Simulation summary

With transition-state theory on r2SCAN+rVV10 (no better than guessing on published processes), we obtain for the initial uptake of MoF6 with no inhibitor on bare Mo(110) versus 4H-SiC(0001), with one OH on each top Si atom (precursor at 10 Pa) (remark: this method missed its lab check on sticking probabilities; first steps on ideal surfaces, not a film's selectivity; this approach missed its lab check on selectivity; uptake on Mo(110) may be too high; uptake on hydroxylated SiC may be too high) a lg of the uptake rate on Mo(110) relative to that on hydroxylated SiC, at 250 °C of 4.2, a lg of the uptake rate on Mo(110) relative to that on hydroxylated SiC, at 400 °C of 4.3 and a lg of the uptake rate on Mo(110) relative to that on hydroxylated SiC, at 550 °C of 4.3.